ordered Fe$_{2}$Ga$_{0.5}$Al$_{2.5}$ (space group Pmmm)
functional: r2SCAN, from the Fermi surface
average plasma frequency: 2.22 eV